Formula  Case  Theory  Remark  Thermodynamic energy threshold E_thr at 0 K [eV]
the gas-phase ion-pair formation e⁻ + ZrCl3(NiPr2) → ZrCl2(NiPr2)⁺ (rearranged) + Cl⁻ + e⁻  -  B2GP-PLYP-D3(BJ)//ωB97X-D3(BJ)  not checked against measurements  7.87
electron-impact ionization of Y(iPr)Cl2 in the gas phase with cleavage to iPr⁺ + neutral YCl2, leaving 2 free electrons  -  ωB97M-V//ωB97X-D3(BJ)  not checked against measurements  9.90
the gas-phase dissociative electron attachment e⁻ + SeH(NiPr2) → Se(NiPr2)⁻ + H  -  CCSD(T)//ωB97X-D3(BJ)  not checked against measurements  1.25
the gas-phase dissociative electron attachment e⁻ + YCl2(NEt2) → YCl(NEt2) + Cl⁻  -  CCSD(T)//ωB97X-D3(BJ)  not checked against measurements  1.86
gas-phase dissociative ionization e⁻ + Ti(SiMe3)(OMe)3 → Ti(SiMe3)(OMe)2⁺ (rearranged) + OCH3 + 2 e⁻  -  r2SCAN-D4//ωB97X-D3(BJ)  not checked against measurements  10.15
gas-phase ion-pair formation e⁻ + CoCp(CO)(NCMe) → CoCp(NCMe)⁻ + CO⁺ + e⁻  NCMe: acetonitrile  PBE0-D3(BJ)//ωB97X-D3(BJ)  not checked against measurements; the double hybrid and the other functionals disagree; a ground state's spin is unsure  14.15
gas-phase dissociative ionization e⁻ + MnCp(CO)(N2) → MnCp(CO) + N2⁺ + 2 e⁻  -  B2GP-PLYP-D3(BJ)//ωB97X-D3(BJ)  not checked against measurements; a ground state's spin is unsure; spin-contaminated  16.01
the gas-phase dissociative electron attachment e⁻ + Nb(O)H(OiPr)2 → Nb(O)H(OiPr) + OiPr⁻  -  r2SCAN-D4//ωB97X-D3(BJ)  not checked against measurements  3.18
gas-phase dissociative electron attachment e⁻ + Mg(NH2)(NHtBu) → Mg(NHtBu) + NH2⁻  -  CCSD(T)//ωB97X-D3(BJ)  not checked against measurements  2.92
the gas-phase dissociative electron attachment e⁻ + MgCp(SiMe3) → Mg(SiMe3)⁻ + Cp  -  ωB97M-V//ωB97X-D3(BJ)  not checked against measurements  2.71
the gas-phase dissociative electron attachment e⁻ + MgCp(CF3) → Mg(CF3) + Cp⁻  -  B2GP-PLYP-D3(BJ)//ωB97X-D3(BJ)  not checked against measurements  1.80
gas-phase dissociative ionization e⁻ + Si(NMe2)2 → Si(NMe2) + NMe2⁺ (rearranged) + 2 e⁻  -  B2GP-PLYP-D3(BJ)//ωB97X-D3(BJ)  not checked against measurements  9.25